formula & case & functional & remark & Arrhenius E$_{des}$ for intact molecular desorption at 250 °C [eV] & log10 of the molecular desorption rate constant in s⁻¹ at 150 °C & log10 of the molecular desorption rate constant in s⁻¹ at 250 °C & log10 of the molecular desorption rate constant in s⁻¹ at 350 °C \\
\hline
amorphous SiO2 with 4.1 OH per nm² & RuO4 adsorbed on a full inhibitor layer of butyl(dimethylamino)dimethylsilane (bound by SiMe2(nBu)(NMe2) + H* → SiC6H15* + C2H7N; 2.1 per nm²), less one molecule per cell,, 1.45 nm² cell & transition-state theory on optB88-vdW//r2SCAN+rVV10 & not checked against measurements; one patch of a glass that a learned potential made; the slab has a lower form; with estimated vibrations & 0.47 & 9.8 & 10.9 & 11.6 \\